Calculated properties

## Ca_i in amorphous Ta3N5, net charge +2, mean of per-cell minimum-energy sites
r2SCAN meta-GGA results
remark: this method missed its lab check; a learned potential made the glass
d_NN of Ca: 2.33 Å

## lone Rh ad-atom on Pd(100)
transition-state theory on RPBE with PBEsol's prefactor results
remark: the same calculation in r2SCAN+rVV10 missed its lab check on barriers; the slab's magnetism may be an artefact; the prefactor is assumed, and may be tenfold off
site-exchange rate per path with a top-layer atom, 25 °C: 140 s⁻¹
site-exchange rate per path with a top-layer atom, 100 °C: 17000 s⁻¹
site-exchange rate per path with a top-layer atom, 250 °C: 4e+06 s⁻¹
site-exchange rate per path with a top-layer atom, 400 °C: 8.3e+07 s⁻¹

## cubic Y2O3 in Ia-3, No. 206, Si–vacancy complex (Si_{Y}–V_{O}), +2 charge state, spin-1/2, at the Y site with 6 O neighbors at an average distance of 2.28 Å, near-C1 symmetry
DD-PBE0 on HSE06 geometries results
total oxygen spin population: 0.31 electrons
total silicon spin population: 0.01 electrons
total yttrium spin population: 0.68 electrons

## tetragonal (P42/nmc) HfO2:Sc,H with Sc at a cation-site fraction of 6.25% and H at an anion-site fraction of 3.12%, zero stress, one Hf30Sc2O62H2 special quasirandom structure (SQS)
HSE06 hybrid DFT results
remark: not checked against measurements
minimum pseudocubic lattice parameter: 5.058 Å
intermediate pseudocubic lattice parameter: 5.061 Å
max(a_pc, b_pc, c_pc): 5.184 Å

## BAs in F-43m, Ge on As's site at the B core of the 30° Shockley partial, Burgers vector 1/6⟨112⟩, line along ⟨110⟩, glide plane (111), core structure: glide set, with its core atoms paired along the line, one defect per 13.5 Å of line
HSE06 on r2SCAN geometries results
remark: not checked against measurements
thermodynamically stable defect charge state at the core, midgap Fermi level: -1 e
most stable charge state in the bulk with the Fermi level at mid-gap: -1 e

## Ni solute at the (11-24)[1-100] symmetrical tilt grain boundary in hcp Ru, solute at the Ru site with the most free volume, 1 atom per 0.65 nm²
r2SCAN meta-GGA results
remark: this method missed its lab check
energy of the segregated solute minus that of the solute on a substitutional site in bulk Ru: -0.24 eV

## ZrO2 glass, reaction Zr-O + H2S → Zr-SH + H-O of one molecule with one Zr-O bond, at one 2.23 Å bond picked for a low transition state, with the attacked Zr bonded to 6 O, and the leaving O to 4 Zr at angles of 96°, 100° and 121° to the bond, in the product
r2SCAN+rVV10 results
remark: a learned potential made the glass; other bonds change too; the attacked bond doesn't fully break
distance between the attacked Zr and the leaving O: 2.46 Å
Zr(attacked)–S(molecule) distance: 2.76 Å
S(molecule)–H(transferred) distance: 2.25 Å
r(leaving O···transferred H): 0.99 Å

## amorphous Al2O3 with 7.2 OH per nm², C atom (bonded to 3 H and C; 2.3 Å above the adsorbate-free surface's top heavy atom) of intact adsorbed Hf(NEtMe)4, coverage 0.45 per nm²
HSE06 ΔSCF on r2SCAN+rVV10 geometries results
remark: its lab check passed, but had no case like this; one small patch, and a learned potential made the glass; the surface is metastable, as it has a lower form; at best metastable, as a reacted form is lower
E_B(C 1s) (adsorbate-free surface E_vac = 0, calibrated to one experimental line): 289.65 eV

## Nb/N co-substituted polar orthorhombic ZrO2, Nb at 6.25% of the cation sublattice and N at 3.12% of the anion sublattice, fully relaxed, one Zr30Nb2O62N2 SQS, uniform shift-across (SA) switching path through Pbcm, O passing through the cation planes
DFT-LDA results
remark: not checked against measurements
barrier height for polarization switching: 130.0 meV per formula unit
energy of the polarization-reversed state with respect to the starting state, for a fixed dopant arrangement: 5.5 meV per formula unit
P_sp (half the switching charge along c): 65.9 μC/cm2

## (110) surface of silicon with every outermost atom terminated by a single fluorine atom, etch step (*Si)(*SiF)SiF2 + F2(g) → (*SiF)SiF3 + *SiF (F2 breaking the Si-Si back bond; once the site has reacted with 1 F2), lateral cell size: 1.25 nm²
HSE06-D3(BJ)//r2SCAN+rVV10 results
remark: not checked against measurements
energy of reaction (infinitely separated reactants to product): -8.25 eV

## Si_3≡Si• + H near the HfSiO4/Si(001) interface, at a depth of 0.6 Å in Si, measured from interface 2 between its lower (001) face and HfSiO4
HSE06 hybrid DFT results
remark: one site in one model; a lower structure may be missing; this method missed its lab check
passivation reaction energy ΔE_r (products minus reactants, H2 molecules as the atom reservoir, E_F at mid-gap of Si): -1.19 eV

## amorphous In-Ga-Zn oxide (In:Ga:Zn = 2:3:1), Ga atom (bonded to 4 O; 3.01 Å from the defect) at interstitial H (charge -1; as H on metal; nearest metals Ga at 1.6 Å, Ga at 2.3 Å, Ga at 2.5 Å, Ga at 2.7 Å and Ga at 3.0 Å)
r2SCAN meta-GGA results
remark: such values missed their lab check; a learned potential made the glass; usually not the lowest form at this charge; the sign means little, as η is near 1
⁷¹Ga quadrupole coupling constant (C_Q): 8.2 MHz
η_Q: 0.98

## luzonite Ga3AlAs4, substitutional Na impurity at the Al site, ordered alloy, elemental reference states for all atomic chemical potentials
rev-vdW-DF2 with HSE06 band edges results
remark: not checked against measurements
energy of defect formation with the Fermi level at the gap centre: 2.43 eV
stable charge state q at midgap E_F: -2 e

## rutile SnO2, In–N complex (In_{Sn}–N_{O}), charge +3, spin 1/2, about C1 symmetry, nucleus: O with 1 N at 1.36 Å and 2 Sn at 2.24 Å, 1.36 Å from the atom with the most spin
r2SCAN on HSE06 geometries results
remark: in a test radical the isotropic part was over 25% off the all-electron value
¹⁷O Fermi contact term: -15.6 MHz
anisotropic ¹⁷O hyperfine coupling constant b (A∥ = a + 2b): -16.1 MHz

## InGaZnO4 in P2/m, N on O's site next to N on O's site, Ga and Zn ordered in rows, charge -1, spin 1/2, on the O site with 2 Ga and 2 Zn at a mean 2.03 Å and the O site with 2 Ga and 2 Zn at a mean 2.03 Å, about C1 symmetry, nucleus: Zn with 1 N at 1.98 Å and 3 O at 1.98 to 2.01 Å, 1.98 Å from the atom with the most spin
HSE06 hybrid DFT results
⁶⁷Zn quadrupolar coupling constant C_Q: -13.4 MHz
quadrupolar asymmetry parameter η_Q: 0.24
net spin within the atom's Voronoi cell: 0.004 electrons
s-projected spin magnetization within the atom's PAW sphere: -0.006 electrons
net p-electron spin within the atom's projector augmented-wave sphere: -0.005 electrons
integrated d spin density inside the atomic PAW sphere: 0.012 electrons

## amorphous Ga-Zn oxide (Ga:Zn = 2:1), O atom (bonded to 2 Ga and 1 Zn; 3.75 Å from the defect) at an O vacancy holding one H (charge +1; as H on metal; the missing O was bonded to 3 Ga; nearest metals Ga at 1.6 Å, Ga at 2.7 Å, Ga at 3.2 Å, Ga at 3.4 Å and Zn at 3.4 Å)
LAK on r2SCAN geometries results
remark: such values missed their lab check; a learned potential made the glass
¹⁷O NMR quadrupolar coupling parameter C_Q: 4.81 MHz